First-principles data

According to r2SCAN meta-GGA, AlGa₂PAs₂ (No. 44) has a cell volume per atom of 21.9 Å³ per atom.